Calculations on α-Ga<sub>2</sub>O<sub>3</sub>:Nb (R-3c) with Nb_Ga on 6.25% of Ga sites, 2.6×10²¹ cm⁻³ (periodic dopants in charge state q = 0, undoped lattice parameters from r2SCAN, w/o SOC) with r2SCAN (remark: not checked against measurements; dopant states pin the Fermi level, so the carrier count is an estimate) yield a centroid of the lowest majority-spin Nb d-derived conduction-band level above the VBM of 4.03 eV, a minimum energy of the lowest spin-majority Nb d level in the CB, measured from the valence band maximum of 3.97 eV, a top of the lowest majority-spin Nb d level in the conduction band above the valence band edge of 4.08 eV, a degree of filling of the lowest majority-spin niobium d impurity level in the conduction band of 96 % and a percentage of the lowest majority-spin Nb d level in the conduction band residing on Nb of 79 %.